Crystal	Symmetry	Case	Theory	Result
Ru2LaSi2N	#139	-	SCAN+rVV10	N(E) within ~0.4 eV of EF 0.325 states/eV per atom
GaInSc6	#123	tantalum dopant on a scandium site (TaSc) (next to 4 In and 8 Sc), 1 in every 24 substituted	DFT (PBEsol)	N(E) within ~0.4 eV of EF 1.297 states/eV per atom
Mo6SbAs	Pm-3	-	WC	N(E) within ~0.4 eV of EF 0.709 states/eV per atom
GaPd5Mn	#123	silver dopant on a palladium site (AgPd) (12-fold site), 1 in every 20 substituted	DFT-LDA	N(E) within ~0.4 eV of EF 0.678 states/eV per atom; spin polarization near EF 14.60 %; total magnetization of the cell 15.6 μB; highest spin moment of any atom 3.631 μB